First-principles data

ωB97M-V/SMD//B3LYP-D4 run on Ge-Ge bond breaking by HF in aqueous germanium etching (cluster model GeH2F-GeH3), 3 additional explicit water molecules, 1 M etchant, associative mechanism (remark: this method missed its lab check; in ωB97M-V/SMD it lies below a neighboring minimum, so is no barrier from that side) finished: Gibbs energy of the first transition state relative to the separated reactants (Ge-F forms and 2 H transfers, 25 °C) = 42.4 kJ/mol
ωB97M-V/C-PCM//B3LYP-D4 run on aqueous-phase Al–O bond scission in the Al2O3 cluster model Al(OH)2(H2O)-OAl(OH)2(H2O) by HO2⁻ without O–O cleavage in the anion, 1 M etchant, 3 more waters treated explicitly, bond from the metal to the incoming group forms first (remark: this method missed its lab check; in ωB97M-V/SMD it lies below a neighboring minimum, so is no barrier from that side; includes the metal's uptake of water; the metal may hold too few waters; forms with a further bridge, which can be much lower, were left out) finished: Gibbs energy of the first transition state relative to the separated reactants (Al-O forms, 25 °C) = -47.1 kJ/mol, Gibbs energy of the second transition state relative to the separated reactants (2 H transfers, 25 °C) = -46.0 kJ/mol